DFT results

[r2SCAN on HSE06 geometries] 3C-SiC (F-43m), Pt on Si's site, 3C polytype, charge +1, spin 1/2, about C1 symmetry, nucleus: Si with 4 C at 1.86 to 1.88 Å, 3.12 Å from the atom with the most spin (remark: the isotropic part lacks core polarization): ²⁹Si isotropic hf coupling (A_xx + A_yy + A_zz)/3 = 12.7 MHz, b(²⁹Si) (A∥ = a + 2b) = 0.29 MHz
[r2SCAN on HSE06 geometries] diamond cubic Si (Fd-3m), substitutional B dopant paired with a substitutional Te dopant (B_Si–Te_Si), charge 0, spin 1/2, about Cs symmetry, nucleus: Si with 3 Si at 2.34 Å and 1 Te at 2.64 Å, 4.21 Å from the atom with the most spin (remark: the cell is far too small for this state; sensitive to the k-mesh; the isotropic part lacks core polarization): ²⁹Si isotropic hf coupling (A_xx + A_yy + A_zz)/3 = -10.9 MHz, b(²⁹Si) (A∥ = a + 2b) = -7.44 MHz